Task: estimate the HSE03 result for a (110)-oriented film of MgMnAu2 (ca. 9 Å thick, outermost magnesium exchanged for zinc).
Answer: theoretical E_gap 0.0 eV

Task: estimate the DFT-r2SCAN result for a Pb_{Li} center (6-fold site) in monoclinic ordered Cs0.4Li0.6At [C2/m] (on 1 of 9 sublattice sites).
Answer: total magnetization of the cell 1 μB and largest single-site spin moment (m_max) 0.486 μB

Q: What does PET-MAD-S 1.6 (machine-learned potential) give for the (110) surface of IrGe [Pnma] (9.0 Å film)?
A: The surface energy per unit area is 1.9 J/m2.

Task: estimate the DFT-r2SCAN result for tetragonal Ca3Mg4 [I4/mmm].
Answer: atomic volume 30 Å³ per atom

Task: estimate the TM result for triclinic Mg19Sn2In3 [P1] (middle dopant pair) (remark: doubtful: it includes the strain energy of another functional's geometry).
Answer: defect pairing energy (negative when pairing is favourable) -0.016 eV

Task: estimate the DFT-PBEsol result for the (110) surface of CrPd3Au [C2/c] (8.6 Å film) (remark: not the ground state).
Answer: surface energy per unit area 1.7 J/m2

Q: What does DFT-HSE06 give for a (110)-oriented surface of tetragonal Mg4ZnGa [P4/mmm] (thickness t = 9.2 Å) (remark: doubtful)?
A: The density of states N(E) averaged over approximately EF ± 0.2 eV is 0.278 states/eV per atom.

Q: What does DFT-HSE06 give for orthorhombic SnZnCrSe4 [Imma] (remark: doubtful: the cells may be in different spin or electronic states, so their differences needn't come from the stated change)?
A: The density of states N(E) averaged over approximately EF ± 0.4 eV is 0.244 states/eV per atom, the spin polarization around the Fermi energy is 21.01 % and the largest single-site spin moment (m_max) is 3.422 μB.

Task: estimate the DFT-HSE06 result for monoclinic Ga5P3Se3 [Pm].
Answer: theoretical largest Eg near the Fermi energy 1.583 eV and theoretical HOMO-LUMO gap 1.583 eV

Q: What does HSE06+D3 give for a 2D sheet of triclinic ordered ReSe0.5Te1.5 [P-1] (layer count 2)?
A: The cleavage energy Ecl is 0.3 J/m2.

Q: What does BLYP give for a neutral As_{P} center in rhombohedral La8As3P3N [R-3m] (30-site supercell)?
A: The density of states N(E) averaged over approximately EF ± 0.4 eV is 0.580 states/eV per atom.

Q: What does WC give for a (010)-oriented surface of monoclinic CuCdAlTe3 [Cm] (thickness t = 8.7 Å) (remark: doubtful: it includes the strain energy of another functional's geometry)?
A: The surface energy per unit area is 0.4 J/m2.

Q: What does DFT-HSE06 give for the (010) surface of VNiGe [P21/m] (6.1 Å film)?
A: The work function φ is 4.7 eV.

Task: estimate the HSE06+D3 result for monoclinic Ga4TeSeS2 [Pm].
Answer: lattice parameter a 6.473 Å, unit-cell parameter b 3.755 Å, cell parameter along the c axis 8.514 Å, ρ 4.528 g/cc, avg. NN distance rNN 2.392 Å and ∠(a, c) of the conventional cell 103.1 °

Task: estimate the LAK result for orthorhombic MgHN [Ama2] (remark: doubtful: it includes the strain energy of another functional's geometry).
Answer: formation energy from the elements -0.8 eV per atom

Task: estimate the DFT-HSE06 result for the (100) surface of In2AlN2As [Imm2] (9.2 Å film).
Answer: theoretical E_gap 1.3 eV